DFT results

## Bi2Sn3 (space group P-3m1, trigonal), (0001) surface, 21.0-Å-thick slab
PW91 results
remark: doubtful: the k-mesh, or the interpolation on it, may be too coarse
D(E) averaged from about 0.2 eV below to about 0.2 eV above E_F: 0.491 states/eV per atom

## CoNi4Si10 (space group Immm), neutral Ni vacancy (site 1 of 2), 30-atom cell, from the pure elements
LDA results
remark: doubtful: it includes the strain energy of another functional's geometry
defect formation enthalpy ΔH_f: 2.82 eV